Calculated properties

At the r2SCAN meta-GGA level, neutral v(N) in orthorhombic N3NaSi2 (space group Cmc2_1) shows a net moment change per monovacancy (ΔM_vac) of 1 Bohr magnetons.
At the r2SCAN meta-GGA level, a neutral Sr vacancy in Sr3Ag2 (space group R-3) shows a net moment change per monovacancy (ΔM_vac) of 0.07 Bohr magnetons.